GGA-PBEsol gives FrKGaAgCl6 [F-43m] a birefringence Δn (ne − no) of 0.000. HLE16 predicts that PbHfSe3 [Pm-3m] has a birefringence Δn (ne − no) of 0.000. HLE16 predicts that CaTiIrGa [F-43m] has a birefringence Δn (ne − no) of 0.000. HLE16 predicts that cubic LiScRhSb [F-43m] has a birefringence Δn (ne − no) of 0.000.